{"compound": "reactant complex of the gas-phase reaction HfCpCl3 + Si(NH2)4 → Hf(NHSi(NH2)3)CpCl2 + HCl", "system": "singlet; second reactant: a molecular model of an amino group; surface modeled: silicon nitride", "method": "ωB97X-D3(BJ)", "H–Cl separation for the bond created by the reaction [Å]": 2.70, "MBO of the H–Cl bond that forms in the reaction": 0.00}
{"compound": "the reactant complex of the gas-phase protolysis RhCl(CO)2 + H2O2 → Rh(OOH)(CO)2 + HCl", "system": "singlet", "method": "ωB97X-D3(BJ)", "H–Cl separation for the bond created by the reaction [Å]": 2.13, "MBO of the H–Cl bond that forms in the reaction": 0.13}